DFT (r2SCAN) run on TaAu (P4/mmm), (110) surface, 12.2 Å film finished: mean nearest-neighbour (NN) spacing = 2.833 angstrom, slab thickness between the outermost nuclei = 10.12 angstrom, shortest interatomic contact = 2.773 angstrom
DFT (r2SCAN) run on CaPtAl2 (R3m), (11-20) facet, 4.3 Å thin film finished: mean nearest-neighbour (NN) spacing = 2.571 angstrom, slab thickness between the outermost nuclei = 3.155 angstrom, shortest interatomic contact = 2.418 angstrom
DFT (r2SCAN) run on Mn3Ni2 (P4/mmm), (001) surface, 7.6 Å film finished: mean nearest-neighbour (NN) spacing = 2.472 angstrom, slab thickness between the outermost nuclei = 6.088 angstrom, shortest interatomic contact = 2.414 angstrom
DFT (r2SCAN) run on Pt2NiCu5 (R3m), (11-20) facet, 5.3 Å thin film finished: mean nearest-neighbour (NN) spacing = 2.447 angstrom, slab thickness between the outermost nuclei = 4.077 angstrom, shortest interatomic contact = 2.402 angstrom